Computed values

Within r2SCAN+U, monoclinic LiCrV2O7 (C2, no. 5) is found to have a saturation magnetisation μ_0M_s of 0.27 T. BaSrCu2Sb2 (P-3m1) was studied in r2SCAN+rVV10, where its mean atomic volume equals 27.1 Å3/atom. Within r2SCAN+rVV10, Tl3Ce2MnS6 (C2/m) is found to have a 6s-projected local density of states at the Fermi level per eV per thallium atom of 0.004, a 6p-projected local density of states at the Fermi level per eV per thallium atom of 0.007, a 5d-projected local density of states at the Fermi level per eV per cerium atom of 0.007, a 4f-projected local density of states at the Fermi level per eV per cerium atom of 5.51, a 3d-projected local density of states at the Fermi level per eV per manganese atom of 0.006 and a 3p-projected local density of states at the Fermi level per eV per sulfur atom of 0.007. Within r²SCAN, triclinic FeGa2Se3S (P1, no. 1) is found to have an electric field gradient V_zz at Fe of 13.2 ×10²¹ V/m², an EFG asymmetry (Fe) of 0.90, an electric field gradient V_zz at S of -9.63 ×10²¹ V/m², an EFG asymmetry (S) of 0.69, a S quadrupolar coupling constant C_Q (absolute value) of 16.2 MHz and a highest nuclear quadrupole resonance frequency of sulfur of 8.69 MHz. Within r2SCAN+rVV10, Y5SnTe5 (C2/m) is found to have a small-sphere absorption in water over the 400–700 nm range of 10 μm²/μm³ and a small-sphere absorption in water over the 700–1350 nm range of 5.0 μm²/μm³. Within r²SCAN, tetragonal Mg2AgAu (P4/mmm, no. 123) is found to have a λ at the reflectance dip of 490 nm and a R_min at the reflectivity dip of 76 %. PtZnGe (P4/nmm) was studied in r²SCAN, where its small-sphere absorption in water over the 400–700 nm range equals 16 μm²/μm³ and its small-sphere absorption in water over the 700–1350 nm range equals 4.4 μm²/μm³. Within r2SCAN+U shifted to the HSE06 gap, monoclinic AgCo(SeO4)2 (C2/m, no. 12) is found to have a static index of refraction (electronic only) of 2.32, an optical dielectric constant of 5.37, an optical constant n at 589 nm of 1.84, an optical birefringence (λ → ∞) of 0.430, a birefringence at a wavelength of 589 nm of 0.911 and a direct absorption edge (α = 1 μm⁻¹) of 1.23 eV. orthorhombic MgMn2V2O8 (Amm2, no. 38) was studied in r2SCAN+U, where its G equals 42.0 GPa, its Young modulus equals 111 GPa, its Poisson's ratio σ equals 0.32, its D_calc equals 3.74 g cm⁻³, its K equals 102 GPa and its elastic anisotropy (universal index) equals 0.29. Within r²SCAN, cubic GdPd2In (Fm-3m, no. 225) is found to have an unscreened Drude plasma frequency ħω_p of 5.43 eV, a lowest plasmon frequency of 12.18 eV, a localized surface plasmon resonance quality factor −ε_1/ε_2 at 633 nm of 1.1, a solar absorptance at zero transmittance of 34 %, a luminous transmittance T_lum for a 10 nm thin film of 60 % and an avg. Im ε_inter for λ from 800 to 2500 nm of 32. Within r²SCAN, LuNiPb (P-62m) is found to have an avg. Im ε_inter for λ from 800 to 2500 nm of 26. monoclinic FeIr (C2/m, no. 12) was studied in r²SCAN, where its 3d-projected local density of states at the Fermi level per eV per iron atom equals 0.76 and its 5d-projected local density of states at the Fermi level per eV per iridium atom equals 0.54.